Ta2Ba4O9 in P321, No. 150 was studied in DFT (r2SCAN), where its formation energy equals -3.21 eV per atom.